N2H4 adsorbed on α-cristobalite SiO2(101) with 4.9 single silanols per nm², coverage 0.61 per nm², intact by HSE06-D3//r2SCAN+rVV10 (remark: the same calculation in r2SCAN+rVV10 missed its lab check) → ΔE_ads (negative means binding) -0.91 eV
N2O on Si(110) terminated by one H atom per surface Si atom, molecular adsorbate, areal density 0.80 nm⁻² by r2SCAN+rVV10 (remark: not checked against measurements; at best metastable, as a reacted form is lower in r2SCAN+rVV10) → ΔE_ads (negative means binding) -0.15 eV